Simulation summary

NiCu2Zn3 (space group P4/mmm, No. 123), (110) slab, 7.5 Å slab | r2SCAN (remark: doubtful) | density of states within about 0.2 eV of the Fermi level 0.470 states/eV per atom
Mg3La4Y (space group P4/mmm, No. 123), (110) slab, 13.6 Å slab | r2SCAN+SOC | density of states within about 0.2 eV of the Fermi level 1.274 states/eV per atom
Zr5TiZn6 (space group Cmmm, No. 65), (010) slab, 13.8 Å slab | HSE06 | density of states within about 0.2 eV of the Fermi level 0.378 states/eV per atom
ScGeTe (space group P4/nmm, No. 129), (100) slab, 5.7 Å slab | AM05 (remark: doubtful) | density of states within about 0.2 eV of the Fermi level 0.641 states/eV per atom
HfAuAl (space group P-62m, No. 189), (10-10) slab, 5.8 Å slab | v2-sregTM | density of states within about 0.2 eV of the Fermi level 0.940 states/eV per atom
Zn2In3 (space group P4/mbm, No. 127), (100) slab, 14.4 Å slab | vdW-DF3-opt2 | density of states within about 0.2 eV of the Fermi level 0.374 states/eV per atom
La3Rh2CuIn3 (space group P-62m), (10-10) surface, 6.5 Å film | r2SCAN | density of states within about 0.2 eV of the Fermi level 0.641 states/eV per atom
YZrGe (space group P4/nmm, No. 129), (100) slab, 4.1 Å slab | HSE12s | density of states within about 0.2 eV of the Fermi level 1.324 states/eV per atom
GeSi3C (space group R-3m), (11-20) surface, 7.2 Å film | HSE06 | density of states within about 0.2 eV of the Fermi level 0.158 states/eV per atom
TiV2C (space group Cmcm), (010) surface, 8.6 Å film | rMS-RPBEl | density of states within about 0.2 eV of the Fermi level 0.819 states/eV per atom
LiBi (space group P4/mmm), (110) surface, 7.1 Å film | r2SCAN+SOC | density of states within about 0.2 eV of the Fermi level 0.482 states/eV per atom
MnRu2As (space group Fm-3m, No. 225), (110) slab, 8.4 Å slab | LDA | density of states within about 0.2 eV of the Fermi level 0.571 states/eV per atom | spin polarisation near the Fermi level 31.87 % | largest spin moment on one atom 3.518 μB
RhPt2Al3 (space group P4/mmm, No. 123), (110) slab, 4.1 Å slab | optB88-vdW | density of states within about 0.2 eV of the Fermi level 0.546 states/eV per atom
Sc5SiTe4 (space group I4/m, No. 87) | PBEsol | density of states within about 0.2 eV of the Fermi level 0.594 states/eV per atom | shear modulus (Hill average) 37.79 GPa | Young's modulus (Hill average) 95.99 GPa | elastic constant C11 136.1 GPa | elastic constant C12 41.44 GPa | elastic constant C13 23.47 GPa
MgYSc4 (space group P4/mmm), (110) surface, 9.4 Å film | r2SCAN | density of states within about 0.2 eV of the Fermi level 1.768 states/eV per atom
V4MnAl (space group P4/mmm, No. 123) | HSEsol | density of states within about 0.2 eV of the Fermi level 0.651 states/eV per atom